First-principles data

At the DFT-PBEsol level, hexagonal O1 Se1 Ti1 Zr1 (space group P-6m2, No. 187) shows an elastic constant C33 of 271.1 GPa, an elastic constant C44 of 80.57 GPa, a ν_H of 0.322, a polycrystalline longitudinal sound velocity of 5.941 km/s, a shear sound speed (polycrystalline) of 3.043 km/s and a Debye temperature (elastic) of 418.7 K.